formula & system & theory & remark & result \\
\hline
α-cristobalite SiO$_2$(101) with 4.9 Q³ silanols/nm² & O atom (in Cl3GaHHfO2; bonded to Ga and Hf) of the adsorbed product of the step Ga-O-H* + HfCl4 → Ga-O-HfCl3* + HCl (earlier: GaMe3 binds at O-H and loses Me as CH4, then H2O replaces the grafted group's Me with OH, releasing CH4 (twice)), adsorbate coverage of 0.61 per nm² & PBEsol ΔSCF on r2SCAN+rVV10 geometries & not checked against measurements; the product may have lower forms & core-level O 1s binding-energy shift (relative to O bonded to 2 H in gaseous H2O) -3.28 eV \\
low-density amorphous InGaZnO$_4$ (5.24 g/cm³) & O atom (neighbours Ga at 1.90 Å (which has 4 O), Ga at 1.90 Å (5 O), Zn at 2.03 Å (5 O), Zn at 2.23 Å (4 O); 3.82 Å from the defect) at an O vacancy holding two H (charge 0; as two H on metals; the missing O was bonded to 2 In and 2 Zn; nearest metals In at 1.9 Å, In at 2.2 Å, Zn at 2.3 Å, Zn at 2.3 Å and Ga at 3.4 Å) & r2SCAN ΔSCF & not checked against measurements; a learned potential made the glass & core-level O 1s binding-energy shift (relative to its element's mean in the defect-free film) 0.45 eV \\
m-HfO$_2$ & Ti–H defect pair (Ti$_\text{Hf}$–H$_\text{i}$), charge +1, atom: O with 1 H at 0.98 Å, 1 Ti at 2.13 Å and 2 Hf at 2.21 to 2.27 Å, 1.0 Å from the defect & PBEsol ΔSCF on r2SCAN geometries & such values missed their lab check & core-level O 1s binding-energy shift (relative to the same site in the perfect crystal) 2.07 eV; core-level O 1s binding-energy shift (relative to the mean over O's sites in the perfect crystal) 1.84 eV \\
a-GaZnO (Ga:Zn = 1:1) & O atom (neighbours Ga at 1.91 Å (which has 4 O), Ga at 1.91 Å (4 O), Zn at 2.01 Å (3 O), Zn at 2.14 Å (4 O); 2.68 Å from the defect) at an O vacancy holding one H (charge +1; as H on metal; the missing O was bonded to 1 Ga and 3 Zn; nearest metals Zn at 1.7 Å, Zn at 1.8 Å, Zn at 2.6 Å, Ga at 3.2 Å and Ga at 3.2 Å) & HSE06 ΔSCF on r2SCAN geometries & not checked against measurements; a learned potential made the glass; includes a lasting rearrangement of the glass; without the cell's charged background, about 0.2 eV higher per unit of positive charge & core-level O 1s binding-energy shift (relative to its element's mean in the defect-free film) 0.84 eV \\
a-InGaO (In:Ga = 1:5) & O atom (neighbours Ga at 1.86 Å (which has 4 O), Ga at 1.93 Å (4 O), Ga at 1.94 Å (4 O); 2.1 Å from the defect) at an O vacancy (charge +2; the missing O was bonded to 3 Ga; nearest metals Ga at 2.0 Å, Ga at 2.2 Å, Ga at 2.3 Å, Ga at 3.2 Å and Ga at 3.9 Å) & LAK ΔSCF on r2SCAN geometries & not checked against measurements; a learned potential made the glass; without the cell's charged background, about 0.2 eV higher per unit of positive charge & core-level O 1s binding-energy shift (relative to its element's mean in the defect-free film) 0.93 eV \\